Simulation summary

Formula & Symmetry & System & Method & Remark & Result \\
\hline
bare Mo(110) & - & inhibitor layer of 1,3-diisopropylimidazol-2-ylidene (bound by IiPr → C9H15N2* + ½ H2), 1.54 nm² cell, 0.7 molecules per nm² & r²SCAN+rVV10 & - & fraction of the surface covered by the molecules' van der Waals spheres 0.36; diameter of the widest opening 7.0 Å; mean height of the molecules' top atoms above the surface 4.6 Å \\
gas-phase reaction WF6 + SiH(OSiH3)3 → WHF5 + SiF(OSiH3)3 & - & second reactant: a molecular model of a hydride; surface modeled: silica & ωB97M-V//ωB97X-D3(BJ) & not checked against measurements & reaction enthalpy at 298 K 12.9 kJ/mol; Gibbs energy of reaction at 100 °C and 1 bar -1.0 kJ/mol; Gibbs energy of reaction at 200 °C and 1 bar -4.1 kJ/mol; Gibbs energy of reaction at 300 °C and 1 bar -7.2 kJ/mol; Gibbs energy of reaction at 400 °C and 1 bar -10.1 kJ/mol \\
otherwise H-covered 4H-SiC(0001) with bilayer steps & - & reaction SiH2Cl* + H* → SiH2* + HCl(g) (elimination from an adsorbed fragment; the group's Cl leaves with the other site's H, and its Si atom bonds to that site) at two neighbouring atoms of a step's edge (C-SiH2Cl and C-H), 2.62 nm² cell & r²SCAN+rVV10 & the reference surface relaxed to a lower form & zero-point correction to the reaction energy (to the separated products) -0.18 eV \\
CH3C(CH2)CH2 adsorbed on Cu(111) & - & - & r²SCAN+rVV10//rev-vdW-DF2 & the same calculation in rev-vdW-DF2 missed its lab check & formation energy (against CH4(g) and H2(g)) 3.58 eV \\
bare W(110) & - & reaction Hf(MeCp)2Me(OMe) → C14H19HfO* + H* (by C-H scission; Hf(MeCp)2Me(OMe) = methoxo(methyl)bis(methylcyclopentadienyl)hafnium) at a full inhibitor layer of butanethiol (bound by BuSH → C4H9* + S* + ½ H2; 2.7 per nm²), 1.48 nm² cell & r²SCAN+rVV10 & - & reacting C-H distance at the transition state 1.72 Å; reacting H-W distance at the transition state 1.86 Å; reacting C-W distance at the transition state 2.87 Å \\
gas-phase insertion reaction of SiF2 with SiCl4 giving SiCl3SiClF2 & - & - & CCSD(T)//ωB97X-D3(BJ) & the same calculation in ωB97M-V missed its lab check on activation energies & activation enthalpy at 298 K (from separated reactants, singlet path) 79.0 kJ/mol \\
loss of H⁻ from HfH3(SH) on gas-phase electron attachment to leave neutral HfH2(SH) & - & - & r²SCAN-D4//ωB97X-D3(BJ) & not checked against measurements & thermochemical threshold energy at 0 K 2.56 eV \\
Ge(100)-(2×1), with one OH and one H on each dimer, and every OH on the same side of the row & - & band of the Hf-Cl stretch of Cl bonded to Hf (the lower in wavenumber of 2 such; one mode per cell) at the reacting site after the step O-H* + HfCl4 → O-HfCl3* + HCl, 1.3 nm² cell & PBEsol & the product may have lower forms & harmonic wavenumber 299 cm-1 \\
isolated neutral P–Co diatomic system & - & lowest electronic state found, relative to the separate atoms & scalar-relativistic MP2 & not checked against measurements & interaction energy (0.5 Å apart) 795.6 eV; interaction energy (0.6 Å apart) 459.6 eV; interaction energy (0.7 Å apart) 269.3 eV; interaction energy (0.8 Å apart) 151.9 eV; interaction energy (0.9 Å apart) 86.61 eV; interaction energy (1 Å apart) 50.11 eV \\
[Ni(SO4)(H2O)5] in aqueous solution & - & octahedral, triplet, ligand bound by 1 sulfuryl O; ligand, in any protonation state: sulfate & ωB97M-V/SMD//B3LYP-D4 with no outer waters & - & Wiberg bond order from Ni to the ligand's sulfuryl O 0.20; lowest Wiberg bond order from Ni to water 0.15; highest Wiberg bond order from Ni to water 0.17 \\
H interstitial at the (011) twin boundary of C54-type TiSi2 & - & one solute atom per 1.13 nm², with a the shortest axis and c the longest & RPBE & not checked against measurements & segregation energy from an interstitial site in bulk TiSi2 (negative if bound) (most stable site) -0.44 eV \\
monoclinic IGZO (InGaZnO4) & #10 & oxygen–gallium divacancy, with its cations ordered, on the O site with 2 Ga + 2 Zn neighbours at a mean 2.03 Å, net spin 1 μB at charge +2 and 2 μB at charge +1, in a metastable form at charge +1 & r2SCAN & one charge is never the lowest (negative U); a lower electronic state was found; one charge would lose its carrier to a band; from an extrapolated curve; such values missed their lab check & relaxation energy (charge +1, from the geometry of charge +2) 0.88 eV; Huang Rhys factor (charge +1, from the geometry of charge +2) 42 \\
isolated neutral Ti–Te diatomic system & - & lowest electronic state found, the interaction energy over the bare nuclei's repulsion & scalar-relativistic r²SCAN & not checked against measurements & screening function (0.25 Å apart) 0.176; screening function (0.3 Å apart) 0.136; screening function (0.35 Å apart) 0.107; screening function (0.4 Å apart) 0.0859; screening function (0.45 Å apart) 0.0702; screening function (0.5 Å apart) 0.0580 \\
isolated neutral Ni–In diatomic system & - & lowest electronic state found, relative to the separate atoms & scalar-relativistic ωB97M-V & not checked against measurements & interaction energy (1.3 Å apart) 39.57 eV; interaction energy (1.4 Å apart) 24.95 eV; interaction energy (1.5 Å apart) 15.45 eV; interaction energy (1.6 Å apart) 9.350 eV; interaction energy (1.8 Å apart) 2.915 eV; interaction energy (2 Å apart) -0.031 eV \\
(101) surface of α-cristobalite SiO2 with 4.9 Q³ silanols per nm² & - & reaction O-SiH3* + NH2 → O-SiH2* + NH3 (hydrogen abstraction by a radical; following O-H* + SiH3(NiPr2) → O-SiH3* + HNiPr2; the grafted Si is bonded to one O of the surface), 1.63 nm² cell & r²SCAN+rVV10 & - & highest occupied level of the slab (after the step, with any gaseous product gone, relative to vacuum) -5.58 eV; lowest unoccupied level of the slab (after the step, with any gaseous product gone, relative to vacuum) -3.04 eV; change in the cell's outward dipole (after the step, with any gaseous product gone, from the surface before the step) -0.02 e Å \\
rutile TiO2 with 1 Si for Ti in 8 formula units & - & (110) film at 0% biaxial strain, space group C2/m, the ideal rutile cell's axes a ≤ b & PBEsol on r²SCAN+rVV10 geometries & not checked against measurements; for one orientation of the dopants & mean Born effective charge of O along a -2.87 e; mean Born effective charge of O along b -2.87 e; mean Born effective charge of O along c -3.49 e \\